{"formula": "TlPbTeI", "sg": "Cmc2₁", "xc": "r2SCAN+rVV10", "low-frequency dielectric constant": 56}
{"formula": "scheelite-type lead tungstate", "xc": "HSE06 hybrid DFT", "low-frequency dielectric constant": 33, "experiment": "static permittivity = 21.4 (ceramic, microwave frequency)"}
{"formula": "LiCa₂LuSe₄", "sg": "Cmmm", "xc": "r2SCAN+rVV10", "low-frequency dielectric constant": 20}
{"formula": "CsGaTe2", "sg": "I4/mcm", "xc": "r2SCAN+rVV10", "low-frequency dielectric constant": 9}